r2SCAN+rVV10 predicts that the band of the antisymmetric Ge-H stretch of GeH3 bonded to Ge (mixed with the antisymmetric Ge-H stretch of GeH3 bonded to Si; 2 modes per cell) at the reacting site after the step Ge2H6(g) → GeH3* + GeH3* (at neighbouring atoms of two dimers in one row (bare Si and bare Ge)) on Si(001)-(2×1) surface terminated with hydrogen except at the reaction site (simulation cell of 2.4 nm²) (remark: the product may have lower forms) has a ν̃_harm of the band's lowest-wavenumber component of 2136 1/cm, a harmonic vibrational frequency of the band's highest mode of 2152 1/cm, a vibrational wavenumber (harmonic, probing field normal to the surface) of 2152 1/cm and a ν̃_harm for in-plane polarised light of 2140 1/cm.
r2SCAN+rVV10 predicts that the band of the bend of CH bonded to two C and Ru (mixed with the C-C stretch of CH bonded to two C and Ru; the highest in wavenumber of 5 such; 2 modes per cell) at the reacting site after the step O-H* + RuCp2 → O-Ru(C5H5)* + CpH on (101) surface of α-cristobalite SiO2 with 4.9 Q³ silanols/nm² (simulation cell of 1.6 nm²) (remark: such values missed their lab check in r2SCAN+rVV10; the product may have lower forms) has a ν̃_harm of the band's lowest-wavenumber component of 1407 1/cm and a harmonic vibrational frequency of the band's highest mode of 1427 1/cm.
r2SCAN+rVV10 gives the band of the umbrella of CH3 bonded to N (mixed with the antisymmetric deformation of CH3 bonded to Si; 2 modes per cell) at the reacting site after the step N-H* + SiMe2(NMe2)2 → N-SiMe2(NMe2)* + HNMe2 on β-phase Si3N4 (0001) surface with areal densities of 6.0 NH2/nm² and 6.0 NH/nm² (simulation cell of 1.5 nm²) (remark: such values missed their lab check in r2SCAN+rVV10; the product may have lower forms) a ν̃_harm of the band's lowest-wavenumber component of 1429 1/cm and a harmonic vibrational frequency of the band's highest mode of 1453 1/cm.
r2SCAN+rVV10 predicts that the band of the Ge-F stretch of F bonded to Ge (6 modes per cell) on fluorinated rutile GeO2(110), with 5.6 terminal F and 5.6 bridging F per nm² (simulation cell of 1.1 nm²) (remark: such values missed their lab check in r2SCAN+rVV10) has a ν̃_harm of the band's lowest-wavenumber component of 709 1/cm and a harmonic vibrational frequency of the band's highest mode of 747 1/cm.